Simulation summary

Calculations on NbWAl$_{6}$ [P4/mmm] (under 8 GPa) with r2SCAN yield a lowest optical phonon frequency at Γ (imaginary shown as negative) of 136.0 cm⁻¹.

With PBE, we obtain for ScAlN$_{2}$ [R$\bar{3}$m] a formation energy of -1.5 eV atom⁻¹.

Calculations on an isolated sheet of InGaSSe (uniaxial strain of +2% parallel to the shortest primitive vector) with PBEsol+D3(BJ) (remark: doubtful) yield an E$_{vac}$ − E$_{VBM}$ of 5.7 eV.

With PBE+D3(BJ), we obtain for Bi$_{2}$Se$_{2}$ICl [Pmn2$_{1}$] (lattice parameters set to Bi$_{2}$S$_{2}$ICl values) (remark: doubtful) a directional harmonic mean hole mass ⟨1/m$_{h}$*⟩⁻¹ of 0.486 m_e.

Calculations on FeNi [Pmmn] with PBEsol (remark: doubtful) yield a mean Fermi speed of 2.949 10⁵ m/s.

With r2SCAN, we obtain for macedonite (PbTiO$_{3}$) (remark: doubtful: it includes the strain energy of another functional's geometry) a formation energy of -2.6 eV atom⁻¹. Experiment gives it a formation enthalpy of -286.5 kcal/mol (distorted CaTiO3 type, 298 K).

With PBE+D3(BJ), we obtain for LiPO$_{2}$H$_{2}$ [C2/m] a directional harmonic mean hole mass ⟨1/m$_{h}$*⟩⁻¹ of 3.443 m_e.

With SevenNet-l3i5 (machine-learned potential), we obtain for LaScO$_{3}$ [P3m1] (remark: doubtful: the cell is unstable against strain in DFT) a C$_{11}$ of 162.5 GPa, a C$_{12}$ of 129.4 GPa, a C$_{13}$ of 56.46 GPa, a C$_{33}$ of 100.3 GPa and a C$_{44}$ of 48.13 GPa.

Calculations on rutile TiO2 [P42/mnm] with r2SCAN (remark: doubtful: it includes the strain energy of another functional's geometry) yield a ΔE relative to P42/nmc of -118.4 meV/atom.

With PBE, we obtain for ScAlIn$_{2}$O$_{6}$ [R3] (uniaxial [0001] strain of -1.5%) an electron effective mass of 0.32 m_e.

With SevenNet-l3i5+D3(BJ) (machine-learned potential), we obtain for Sr3Al3Si2TaO14 [P321] (on the lattice of Sr3Ga3Si2TaO14) a Hill-averaged shear modulus G$_{H}$ of 49.85 GPa, a VRH-averaged elastic modulus E of 125.9 GPa, a C$_{11}$ of 141.4 GPa, a C$_{12}$ of 52.18 GPa, a C$_{13}$ of 58.55 GPa and a C$_{33}$ of 180.5 GPa.

Calculations on SnMoS$_{3}$Se [P3m1] with rev-vdW-DF2 yield a formation energy of -0.5 eV atom⁻¹.

Calculations on Sr$_{2}$ScNbO$_{6}$ [P4/mmm] with PBE (remark: doubtful) yield an electron effective mass of 0.44 m_e.

Calculations on MgGeN$_{2}$ [P3m1] (-0.8% (0001) biaxial strain) with PBEsol (remark: doubtful: the gap is so narrow that the bands may be inverted) yield a directional harmonic mean hole mass ⟨1/m$_{h}$*⟩⁻¹ of 0.405 m_e.

Calculations on Ti2AgCu [P4mm] with LDA yield a mean atomic volume of 15 Å³ per atom.

Calculations on ZrTaNb$_{4}$N$_{6}$ [C2/m] with r2SCAN yield a D(E) averaged from about 0.4 eV below to about 0.4 eV above E$_{F}$ of 0.293 states/eV per atom.